First-principles data

Mo2SeTe3 (space group P3m1), Bi substituting for Te (site 6 of 6), 1 in 18 / rVV10 / substitution energy: 1.26 eV
NiAl5 (space group P2/m), (001) surface, 19.4 Å film / r²SCAN+rVV10 (remark: doubtful: the cells may differ in a second way, such as a distortion that only some of them made, so their differences needn't come from the stated change) / work function φ: 4.18 eV
rock-salt LiCl (space group Fm-3m, No. 225), (110)-oriented surface, film thickness 14.3 Å / PBE+D3(BJ) / ionisation energy: 6.69 eV
orthorhombic Al5P3As2 (space group Imm2, No. 44), (010)-oriented surface, film thickness 9.8 Å / r2SCAN meta-GGA / theoretical E_gap: 1.37 eV
trigonal TiSn3Se8 (space group P-3m1, No. 164), point defect Cu_i^{0}, 36 atoms per supercell / PBE+D3(BJ) / maximum host-atom displacement: 0.307 Å
orthorhombic Ti2TaNiPd2Ge3 (space group Amm2, No. 38) / DFT (PBEsol) / average distance between Ni and its 4 nearest neighbours: 2.383 Å
trigonal SnSi3C2Ge2 (space group P3m1, No. 156), (11-20)-oriented surface, film thickness 7.3 Å / DFT (PBE) / surface energy: 0.72 J m⁻²
cubic Na2TaNbO6 (space group Fm-3m, No. 225) / DFT (PBEsol) / orientationally averaged electronic relative permittivity εr,∞: 5.692 / orientationally averaged refractive index in the long-wavelength limit: 2.386 / extraordinary minus ordinary refractive index: 0.000